At the r²SCAN level, the La-Pd-Ag compound La3PdAg (P-1, No. 2) shows a ρλ figure of merit along the worst transport axis of 32.5 ×10⁻¹⁶ Ω m².

According to r²SCAN, the Y-Pt-Sn compound YPt6Sn (P4/mmm, No. 123) has a ρλ figure of merit along the worst transport axis of 17.5 ×10⁻¹⁶ Ω m².

According to r²SCAN, La3Mg3Zn8 (Immm) has a ρλ figure of merit along the worst transport axis of 34.1 ×10⁻¹⁶ Ω m².

According to r²SCAN, titanium niobium boride (Ti4NbB6) (Cmmm, No. 65) has a ρλ figure of merit along the worst transport axis of 24.6 ×10⁻¹⁶ Ω m².

At the r²SCAN level, the Hf-Pd compound Hf3Pd (P4/mmm, No. 123) shows a ρλ figure of merit along the worst transport axis of 12.8 ×10⁻¹⁶ Ω m².

According to r²SCAN, the Y-Ir-Al compound Y2Ir3Al9 (Cmcm, No. 63) has a ρλ figure of merit along the worst transport axis of 41.5 ×10⁻¹⁶ Ω m².

According to r²SCAN, the Mn-Ir compound Mn3Ir (P63/mmc, No. 194) has a ρλ figure of merit along the worst transport axis of 21.1 ×10⁻¹⁶ Ω m² and a current spin polarization of -43 %.

At the r²SCAN level, barium rhodium iridium antimonide (Ba2Rh3IrSb4) (P-4m2, No. 115) shows a ρλ figure of merit along the worst transport axis of 67.4 ×10⁻¹⁶ Ω m².

At the r²SCAN level, the Ca-Ag-In compound Ca2AgIn8 (P4/mmm, No. 123) shows a ρλ figure of merit along the worst transport axis of 15.3 ×10⁻¹⁶ Ω m².

At the r²SCAN level, the Sc-Ir-Au compound Sc2IrAu (P4/mmm, No. 123) shows a ρλ figure of merit along the worst transport axis of 17.0 ×10⁻¹⁶ Ω m².

According to r²SCAN, Nb2V2GeSi (P4mm, No. 99) has a ρλ figure of merit along the worst transport axis of 20.6 ×10⁻¹⁶ Ω m².

At the r²SCAN level, the Ba-Mg-In compound Ba3Mg7In4 (C2/m, No. 12) shows a ρλ figure of merit along the worst transport axis of 37.9 ×10⁻¹⁶ Ω m².